DFT results

Compound; Space group; Theory; Result; measured
O12 Te3 W1; P1̄; r2SCAN+rVV10; "density 6.84 g/cm³; energy above competing phases 9 meV/atom; cohesive energy 4.45 eV/atom"; -
As3 Ir1 O9; C2/c; DFT (r2SCAN); "density 5.17 g/cm³; energy above competing phases 109 meV/atom; cohesive energy 4.22 eV/atom"; -
tetragonal strontium bismuth tantalum oxide; -; DFT (r2SCAN); "density 8.93 g/cm³; energy above competing phases 21 meV/atom; cohesive energy 6.00 eV/atom"; SrBi2Ta2O9 (orthorhombic layered perovskite, Cmc21): density 8.785 g/cm³ (theoretical density from lattice constants)
La3Mg4Si4; Immm; DFT (r2SCAN); "density 4.16 g/cm³; energy above competing phases 57 meV/atom; cohesive energy 3.91 eV/atom; states at Fermi level 0.41 per eV per atom"; -
Mg2Pd7Hg3; I4/mmm; DFT (r2SCAN); "density 11.78 g/cm³; energy above competing phases 3 meV/atom; cohesive energy 3.21 eV/atom; states at Fermi level 0.27 per eV per atom"; -
Ca1 Sn1 Sr1; Pnma; r2SCAN+rVV10; "density 3.96 g/cm³; energy above competing phases -36 meV/atom; cohesive energy 3.36 eV/atom"; -
D019 lanthanum trialuminide; -; DFT (r2SCAN); "density 4.07 g/cm³; energy above competing phases -29 meV/atom; cohesive energy 4.16 eV/atom; states at Fermi level 0.34 per eV per atom"; density 4.12 g/cm³ (X-ray density)
Ge1 Si2 Ta5; I4/mcm; DFT (r2SCAN); "density 13.41 g/cm³; energy above competing phases -21 meV/atom; cohesive energy 7.23 eV/atom; states at Fermi level 0.35 per eV per atom"; -
As4 Be2 Pb1 Si1; I4̄; DFT (r2SCAN); "density 5.45 g/cm³; energy above competing phases 59 meV/atom; cohesive energy 3.50 eV/atom"; -
Au17 Ba2; R3̄m; DFT (r2SCAN); "density 15.52 g/cm³; energy above competing phases -2 meV/atom; cohesive energy 3.59 eV/atom; states at Fermi level 0.18 per eV per atom"; -
Ir6 U1 Zr1; P4/mmm; DFT (r2SCAN); "density 19.39 g/cm³; energy above competing phases -29 meV/atom; cohesive energy 7.52 eV/atom; states at Fermi level 0.43 per eV per atom"; -
Cl5 Gd2 I1; Pm; DFT (r2SCAN); "density 4.43 g/cm³; energy above competing phases 21 meV/atom; cohesive energy 4.39 eV/atom"; -
Hg1 Rh1 Tl3; C2/m; r2SCAN+rVV10; "density 12.85 g/cm³; energy above competing phases 81 meV/atom; cohesive energy 2.68 eV/atom; states at Fermi level 0.43 per eV per atom"; -
caesium silver bismuth chloride double perovskite; Fm3̄m; r2SCAN+rVV10; "density 4.29 g/cm³; energy above competing phases -18 meV/atom; cohesive energy 3.14 eV/atom"; -
Mg2 Pd3 Sb4; I4/mmm; DFT (r2SCAN); "density 7.01 g/cm³; energy above competing phases 236 meV/atom; cohesive energy 3.20 eV/atom; states at Fermi level 0.39 per eV per atom"; -
Ca1 Ir8 La3; R3m; DFT (r2SCAN); "density 14.71 g/cm³; energy above competing phases 5 meV/atom; cohesive energy 6.61 eV/atom; states at Fermi level 0.82 per eV per atom"; -
Be3 Se4 Zn1; P4̄3m; DFT (r2SCAN); "density 4.57 g/cm³; energy above competing phases 25 meV/atom; cohesive energy 3.76 eV/atom"; -
Bi1 Mg3 Pd4; R3̄m; r2SCAN+rVV10; "density 8.74 g/cm³; energy above competing phases 25 meV/atom; cohesive energy 3.80 eV/atom; states at Fermi level 0.28 per eV per atom"; -
Cu7 Ga3 Li2; I4/mmm; DFT (r2SCAN); "density 7.55 g/cm³; energy above competing phases 9 meV/atom; cohesive energy 3.40 eV/atom; states at Fermi level 0.26 per eV per atom"; -
orthorhombic strontium tin oxide; Pnma; r2SCAN+rVV10; "density 6.43 g/cm³; energy above competing phases -53 meV/atom; cohesive energy 5.36 eV/atom"; density 6.434 g/cm³ (perovskite, from unit-cell volume)
ErFe6Ge6; P6/mmm; DFT (r2SCAN); "density 8.45 g/cm³; energy above competing phases -6 meV/atom; states at Fermi level 0.40 per eV per atom"; -
Ag1 Li3 Mg8; C2/m; DFT (r2SCAN); "density 2.23 g/cm³; energy above competing phases 6 meV/atom; cohesive energy 1.86 eV/atom; states at Fermi level 0.29 per eV per atom"; -
Ag1 Gd2 K1 S4; Cmcm; DFT (r2SCAN); "density 4.99 g/cm³; energy above competing phases 9 meV/atom; cohesive energy 4.78 eV/atom"; -
As1 Bi1 O6 Zn2; Pnma; r2SCAN+rVV10; "density 6.61 g/cm³; energy above competing phases 23 meV/atom; cohesive energy 4.15 eV/atom"; -